- V₂MoO₈ in No. 35, +2% axial strain in the [100] direction: r2SCAN (remark: without LO-TO splitting) highest phonon wavenumber at q = 0 (without LO–TO splitting) 1001 cm^-1
- Zr3S5Te in P3m1, +1.5% uniaxial strain along [11-20]: LDA calculated electronic band gap 0.0 eV